Computed values

When ZnSe (F-43m) with Cl on 6.25% of the Se sites (1.4×10²¹ cm⁻³) (periodic array of neutral dopants, at the undoped r2SCAN lattice, no spin-orbit coupling) is calculated with DFT-r2SCAN (remark: not checked against measurements), the E_F − E_C (rigid-band approximation, undoped host at the same electron concentration) is 1.350 eV and the rigid-band density of states at the Fermi level of the undoped host at the same electron concentration is 6e+21 per eV per cm³. When heavily tin-doped GaSb (F-43m, 1.1×10²¹ dopant atoms/cm³ on 6.25% of the gallium sites) (periodically repeated neutral impurity, at the pure host's r2SCAN+rVV10 lattice constants, SOC not included) is calculated with TASK on r2SCAN geometries (remark: not checked against measurements; the sampled k-points may miss some valleys), the Fermi energy measured from the bottom of the conduction band is 0.612 eV. When ZnO (P63mc) with Bi on 1.39% of the Zn sites (5.9×10²⁰ cm⁻³) (periodic array of neutral dopants, at the undoped r2SCAN lattice, no spin-orbit coupling) is calculated with DFT-r2SCAN (remark: not checked against measurements), the Fermi energy measured from the bottom of the conduction band is 0.738 eV. We ran HSE06 on r2SCAN geometries on heavily aluminum-doped ZnSe (F-43m, 1.4×10²¹ dopant atoms/cm³ on 6.25% of the zinc sites) (non-SOC calculation, ordered array of neutral impurities, host at its undoped r2SCAN lattice constants) (remark: not checked against measurements; the sampled k-points may miss some valleys) and found that its Fermi level relative to the conduction band minimum of the undoped host at the same electron concentration with a jellium background is 1.482 eV. We ran HSE06 on r2SCAN geometries on BAs (F-43m) with Sn on 6.25% of the B sites (2.3×10²¹ cm⁻³) (periodic array of neutral dopants, at the undoped r2SCAN lattice, no spin-orbit coupling) (remark: not checked against measurements) and found that its Fermi level relative to the conduction band minimum of the undoped host at the same electron concentration with a jellium background is 0.459 eV. When cubic BN (F-43m) with O on 6.25% of the N sites (5.3×10²¹ cm⁻³) (periodic array of neutral dopants, at the undoped r2SCAN lattice, no spin-orbit coupling) is calculated with TASK on r2SCAN geometries (remark: not checked against measurements), the Fermi level relative to the conduction band minimum of the undoped host at the same electron concentration with a jellium background is 1.211 eV. We ran HSE06 on r2SCAN geometries on InGaZnO4 (R3m) with Te on 11.1% of the In sites (1.4×10²¹ cm⁻³) (crystal with Ga and Zn in separate layers, periodic array of neutral dopants, at the undoped r2SCAN lattice, site symmetry m, no spin-orbit coupling) (remark: not checked against measurements; another form is close in energy, and other methods may prefer it) and found that its Fermi level relative to the conduction band minimum of the undoped host at the same electron concentration with a jellium background is 1.374 eV. We ran TASK on r2SCAN geometries on bulk BP (F-43m) in which 1.56% of the boron sites are occupied by tin (impurity density 6.7×10²⁰ cm⁻³) (non-SOC calculation, ordered array of neutral impurities, host at its undoped r2SCAN lattice constants) (remark: not checked against measurements) and found that its Fermi level relative to the conduction band minimum of the undoped host at the same electron concentration with a jellium background is 0.199 eV. When bulk AlP (F-43m) in which 3.12% of the aluminum sites are occupied by silicon (impurity density 7.6×10²⁰ cm⁻³) (non-SOC calculation, ordered array of neutral impurities, host at its undoped r2SCAN lattice constants) is calculated with DFT-r2SCAN (remark: not checked against measurements), the Fermi level relative to the conduction band minimum of the undoped host at the same electron concentration with a jellium background is 0.353 eV. We ran HSE06 on r2SCAN geometries on bulk InSb (F-43m) in which 6.25% of the antimony sites are occupied by sulfur (impurity density 9.0×10²⁰ cm⁻³) (periodically repeated neutral impurity, at the pure host's r2SCAN+rVV10 lattice constants, SOC not included) (remark: not checked against measurements) and found that its E_F − E_C (rigid-band approximation, undoped host at the same electron concentration) is 1.124 eV and its rigid-band density of states at the Fermi level of the undoped host at the same electron concentration is 3.9e+21 per eV per cm³. When CdSe:Ga (wurtzite, P6₃mc) with Ga replacing 2.78% of the Cd atoms (4.9×10²⁰ cm⁻³) (periodically repeated neutral impurity, at the pure host's r2SCAN+rVV10 lattice constants, SOC not included) is calculated with DFT-r2SCAN (remark: not checked against measurements), the Fermi level relative to the conduction band minimum of the undoped host at the same electron concentration with a jellium background is 1.100 eV. We ran LAK on r2SCAN geometries on bulk AlSb (F-43m) in which 1.56% of the antimony sites are occupied by tellurium (impurity density 2.7×10²⁰ cm⁻³) (periodically repeated neutral impurity, at the pure host's r2SCAN+rVV10 lattice constants, SOC not included) (remark: not checked against measurements) and found that its Fermi level relative to the conduction band minimum of the undoped host at the same electron concentration with a jellium background is 0.112 eV. We ran LAK on r2SCAN geometries on MgZnO₂:Zr (space group Pmc2₁) with Zr substituting 6.25% of Mg, [Zr_Mg] = 1.3×10²¹ cm⁻³ (chemically ordered alloy, periodic neutral impurities, r2SCAN lattice of the undoped host, spin-orbit coupling neglected) (remark: not checked against measurements) and found that its E_F − E_C (rigid-band approximation, undoped host at the same electron concentration) is 1.553 eV and its rigid-band density of states at the Fermi level of the undoped host at the same electron concentration is 3.4e+21 per eV per cm³. When cubic BN (F-43m) with Si on 6.25% of the B sites (5.3×10²¹ cm⁻³) (periodic array of neutral dopants, at the undoped r2SCAN lattice, no spin-orbit coupling) is calculated with DFT-r2SCAN (remark: not checked against measurements), the E_F − E_C (rigid-band approximation, undoped host at the same electron concentration) is 1.126 eV and the rigid-band density of states at the Fermi level of the undoped host at the same electron concentration is 8e+21 per eV per cm³. We ran HSE06 on r2SCAN geometries on MgZnO₂:In (space group Pmc2₁) with In substituting 12.5% of Zn, [In_Zn] = 2.6×10²¹ cm⁻³ (chemically ordered alloy, periodic neutral impurities, r2SCAN lattice of the undoped host, spin-orbit coupling neglected) (remark: not checked against measurements; the Fermi level is uncertain) and found that its Fermi energy measured from the bottom of the conduction band is 1.502 eV. When In₂O₃ (cubic, Ia-3) with 4.17% I occupancy of the O sublattice (1.9×10²¹ cm⁻³) (non-SOC calculation, ordered array of neutral impurities, host at its undoped r2SCAN lattice constants) is calculated with DFT-r2SCAN (remark: not checked against measurements), the Fermi energy measured from the bottom of the conduction band is 1.662 eV.